Calculations on (ethylcyclopentadienyl)(pyrrolyl)ruthenium adsorbed on a full inhibitor layer of acetic acid (bound by AcOH + OH* → C2H3O2* + H2O; 3.4 per nm²) on amorphous SiO2 surface with an OH density of 4.1 nm⁻² (1.45 nm² cell, gas at 10 Pa) with transition-state theory on HSE06-D3(BJ)//r2SCAN+rVV10 (remark: not checked against measurements; one patch of a glass that a learned potential made; the slab has a lower form; with estimated vibrations) yield a log10 of the equilibrium fractional coverage by the intact molecule, ignoring reactions (250 °C) of -7.5.

With transition-state theory on rev-vdW-DF2//r2SCAN+rVV10, we obtain for MoOF4 adsorbed on a full inhibitor layer of butanethiol (bound by BuSH → C4H9* + S* + ½ H2; 2.7 per nm²) on clean tungsten (110) surface (1.48 nm² cell, gas at 10 Pa) (remark: not checked against measurements; the inhibitors move aside, over an unknown barrier; with estimated vibrations) a log10 of the equilibrium fractional coverage by the intact molecule, ignoring reactions (400 °C) of 0.0.

With transition-state theory on optB88-vdW//r2SCAN+rVV10, we obtain for methoxo(methyl)bis(methylcyclopentadienyl)hafnium adsorbed on a full inhibitor layer of (dimethylamino)trimethylsilane (bound by SiMe3(NMe2) → SiC5H14N* + ½ H2; 1.9 per nm²), less one molecule per cell, on clean ruthenium (0001) surface (1.57 nm² cell, gas at 10 Pa) (remark: not checked against measurements; with estimated vibrations) a log10 of the equilibrium fractional coverage by the intact molecule, ignoring reactions (250 °C) of -3.3.